{"formula": "ThSiTe", "sg": "I4/mmm", "xc": "DFT (r2SCAN)", "energy of formation [eV/atom]": -1.0}
{"formula": "CsMnScTe₃", "sg": "Cmcm", "xc": "DFT (r2SCAN)", "energy of formation [eV/atom]": -1.2}
{"formula": "LiTl₂RhCl₆", "sg": "P3̄m1", "xc": "r2SCAN+rVV10", "energy of formation [eV/atom]": -1.3}
{"formula": "Sr₃(CN₂)₂Te", "sg": "P3̄m1", "xc": "DFT (r2SCAN)", "energy of formation [eV/atom]": -1.1}
{"formula": "LiNi₂B", "sg": "R3̄m", "xc": "DFT (r2SCAN)", "energy of formation [eV/atom]": -0.2}
{"formula": "Hf₂FeIr₅B₂", "sg": "P4/mbm", "xc": "DFT (r2SCAN)", "energy of formation [eV/atom]": -0.8}
{"formula": "V2F9", "sg": "P1", "xc": "r2SCAN+U", "energy of formation [eV/atom]": -2.8}
{"formula": "Ba₃Si₄H₂", "sg": "P4₂/mnm", "xc": "DFT (r2SCAN)", "energy of formation [eV/atom]": -0.4}
{"formula": "SrGa₂N₂", "sg": "R3̄m", "xc": "DFT (r2SCAN)", "energy of formation [eV/atom]": -0.6}
{"formula": "Tl₂Pb₃Se₄", "sg": "P3̄m1", "xc": "DFT (r2SCAN)", "energy of formation [eV/atom]": -0.6}
{"formula": "Cs₃Au₂Br", "sg": "P4/mmm", "xc": "r2SCAN+rVV10", "energy of formation [eV/atom]": -0.9}
{"formula": "KZnSb", "sg": "P6₃/mmc", "xc": "DFT (r2SCAN)", "energy of formation [eV/atom]": -0.5}